Task: estimate the PET-MAD-S 1.6 (machine-learned potential) result for ordered Al₀.₅In₀.₅N (space group P4/mmm).
Answer: compression modulus 223 GPa

Task: estimate the GGA-PBEsol result for the yttrium copper gallium oxide YCu₂GaO₄ (space group P3̄m1) (lattice parameters set to ScCu₂GaO₄ values).
Answer: compression modulus 197 GPa

Task: estimate the CHGNet 0.3.0 (machine-learned potential) result for the sodium manganese iron fluoride Na₂MnFeF₆ (space group C2/m) (remark: not the ground state).
Answer: compression modulus 44 GPa

Task: estimate the GGA-PBEsol result for K3Cl2Br (space group I4/mmm).
Answer: compression modulus 17 GPa

Q: What does SevenNet-0 (machine-learned potential) give for NiBi2SnO6 (space group R3)?
A: The compression modulus is 85 GPa.

Task: estimate the SevenNet-0 (machine-learned potential) result for Mn₂HgSeTe₂ (space group P3m1) (remark: not the ground state).
Answer: compression modulus 44 GPa

Q: What does PET-OMAD-S+D3(BJ) (machine-learned potential) give for ordered WSe₁.₂₅Te₀.₇₅ (space group Cm)?
A: The compression modulus is 70 GPa.

Q: What does PET-OMat-S (machine-learned potential) give for the Zr-Co-Ni-In compound Zr₂CoNiIn (space group Cmmm)?
A: The compression modulus is 128 GPa.

Task: estimate the SevenNet-0 (machine-learned potential) result for B2 YIr (space group Pm3̄m).
Answer: compression modulus 125 GPa

Task: estimate the EAM (force field) result for the Ta-Co-Cu compound TaCoCu (space group Cmcm).
Answer: compression modulus 174 GPa

Task: estimate the GGA-PBEsol result for nickel metaphosphate (space group P3̄1m) (remark: not the ground state).
Answer: compression modulus 208 GPa

In experiments on CsCdF3 (Pm-3m), the bulk modulus is 63.31 GPa (perovskite (cubic), 298 K, adiabatic, ultrasonic pulse).
Q: What does r²SCAN give for cubic perovskite CsCdF3 (space group Pm-3m)?
A: The compression modulus is 66 GPa.

Task: estimate the GGA-PBEsol result for the titanium nickel silicide TiNiSi₄ (space group P4/mmm).
Answer: compression modulus 149 GPa

Task: estimate the PET-OMat-S (machine-learned potential) result for TiMoN2 (space group P-3m1).
Answer: compression modulus 299 GPa

Q: What does SevenNet-0+D3(BJ) (machine-learned potential) give for Be2SnSiN4 (space group Aem2)?
A: The compression modulus is 190 GPa.

Task: estimate the GGA-PBEsol result for ordered HgSe₀.₇₅Te₀.₂₅ (space group Pmm2).
Answer: compression modulus 49 GPa

Task: estimate the PET-OMat-S (machine-learned potential) result for the Co-Cu-Sn-Bi compound CoCuSnBi (space group P3m1).
Answer: compression modulus 80 GPa

Q: What does MACE-MPA-0 (machine-learned potential) give for Heusler Co2MnSi (space group Fm-3m)?
A: The compression modulus is 194 GPa.

In experiments on NiO (Fm-3m), the bulk modulus is 189 GPa.
Task: estimate the LDA result for nickel(II) oxide (space group Fm3̄m) (remark: doubtful).
Answer: compression modulus 256 GPa

Task: estimate the PET-OMat-S (machine-learned potential) result for Ga₆AlP₃As₄ (space group R3m).
Answer: compression modulus 66 GPa

Q: What does PET-MAD-S 1.6 (machine-learned potential) give for Ca₃GeSe₄ (space group Pm3̄m)?
A: The compression modulus is 52 GPa.

Task: estimate the MACE-MPA-0 (machine-learned potential) result for the manganese molybdenum sulfide MnMoS₃ (space group P2₁/m) (remark: not the ground state).
Answer: compression modulus 29 GPa

Q: What does PET-MAD-S 1.6 (machine-learned potential) give for LiBiBr6 (space group R-3)?
A: The compression modulus is 14 GPa.

Q: What does GGA-PBEsol give for Y₃ScIn₄Ga₄N₁₂ (space group P3m1)?
A: The compression modulus is 184 GPa.